Computed values

α-cristobalite SiO₂(101) at a hydroxyl coverage of 4.9 nm⁻² (one OH per silanol Si), reaction O-Ga(NMe2)2* + H2O → O-Ga(NMe2)(OH)* + HNMe2 (co-reactant's ligand exchange; following O-H* + Ga(NMe2)3 → O-Ga(NMe2)2* + HNMe2; the grafted Ga is bonded to one O and one OH of the surface), 1.63 nm² cell
functional: r2SCAN+rVV10
remark: charges from the smooth valence density
transition-state Bader charge of the reacting gallium atom: 1.76 e
transition-state Bader charge of the reacting nitrogen atom: -1.23 e

bare, unpassivated (001) surface of the C54 polymorph of TiSi₂, F atom (bonded to Ti of the surface) of reacted CF (split into C (on Si and Ti) and F (on Ti)), coverage 0.64 per nm²
functional: RPBE ΔSCF on r2SCAN+rVV10 geometries
remark: its lab check passed, but had no case like this; the thin slab distorts; the surface is metastable, as it has a lower form; other products may be lower
F 1s core-level binding energy relative to E_F (calibrated against one experimental peak): 683.70 eV

wurtzite GaN (#186), silicon atom occupying a gallium lattice site complexed with a zinc atom occupying a gallium lattice site (SiGa–ZnGa), charge 0, C1 symmetry, local vibrational mode: the highest of 8, mainly a stretch of N-Si
functional: HSE06 at r2SCAN's lattice
harm. freq.: 837 cm⁻¹

aqueous conversion of [Ce(CH3O3S)(H2O)8]²⁺ (tricapped trigonal prismatic, doublet, ligand bound by 1 sulfuryl O) to [Ce(CH3O3S)(H2O)7]²⁺ (tricapped trigonal prismatic, doublet, ligand bound by 2 sulfuryl O), balanced by liquid water; ligand, in any protonation state: methanesulfonate
functional: ωB97M-V/SMD//B3LYP-D4 with no outer waters
remark: not checked against measurements
standard Gibbs energy change at 25 °C: -3.4 kJ/mol

Ti substituting for Cu at the Σ5 (310)[001] symmetric tilt grain boundary in fcc Cu, one Ti atom per 0.20 nm² of boundary, pulled along its normal at 0 K with the lateral lattice held, 40-site bicrystal 3.6 Å across at its narrowest with boundaries 12 Å apart, strain counted from the clean bicrystal's length
functional: r²SCAN
remark: not fully relaxed
max. cavity radius r_max (to nearest nucleus, ε = 21%): 2.7 Å
largest in-plane relative displacement of adjacent atoms at 21% strain: 1.2 Å

the reaction cyclo[CCHCHCHCH]* + O* → cyclo[CCCHCHCH]* + OH* on Rh(100)
functional: harmonic transition-state theory on optB88-vdW//rev-vdW-DF2
remark: the same calculation in rev-vdW-DF2 missed its lab check on barriers
log10 k_fwd (s⁻¹ per site, unit coverages) at 200 °C: 0.5
log10 k_fwd (s⁻¹ per site, unit coverages) at 300 °C: 2.6
log10 k_fwd (s⁻¹ per site, unit coverages) at 400 °C: 4.0
base-10 logarithm of the per-site reverse rate constant in s⁻¹ at 300 °C and unit coverages: 3.7

aqueous cleavage of the Si-H bond of SiH(NH2)2-H (a cluster model of hydrogen-rich nitride or polysilazane) by F⁻, 3 further explicit waters, etchant at 1 mol/L, associative path
functional: LC-ωPBE-D3(BJ)/SMD//B3LYP-D4
remark: this method missed its lab check
INT3 free energy at 25 °C referenced to infinitely separated reactants (after bond scission, with a new group on the reaction center): 37.1 kJ/mol
free-energy change at 25 °C on going from the separated reactants to the fourth transition state (in which Si–N breaks and H is transferred): 45.2 kJ/mol
ΔG_PC relative to isolated reactants (T = 25 °C): -39.3 kJ/mol

bare (10-10) surface of AlN, ordered monolayer of the alcohol C4H10O (R-OH → RO* + H*, R = butyl, H* on a surface anion)
functional: optB88-vdW on rev-vdW-DF2 geometries
remark: not checked against measurements; a small difference, which magnifies errors
incremental reaction energy per added molecule (2.59 → 3.24 nm⁻², negative if exothermic): -4.4 eV
incremental reaction energy per added molecule (3.24 → 4.32 nm⁻², negative if exothermic): -3.0 eV